First-principles data

Within DFT-PBEsol, Co5Pd3 [Pmm2, orthorhombic] is found to have an average volume per atom of 12.1 Å³ per atom.

fcc Ar (external pressure of 6 GPa) was studied in HSE06+D3, where its average volume per atom equals 25.2 Å³ per atom.